Simulation summary

When the exit-channel complex of the gas-phase ReCl₅ + H → ReCl₄ + HCl abstraction (quartet PES) is calculated with ωB97X-D3(BJ), the d(Re–Cl) for the bond broken by the reaction is 2.58 Å, the Mayer bond order for the rhenium–chlorine bond that undergoes cleavage in the reaction is 0.40, the separation of the hydrogen and chlorine atoms between which the reaction forms a bond is 1.29 Å and the Mayer bond order of the H–Cl bond formed in the reaction is 0.93.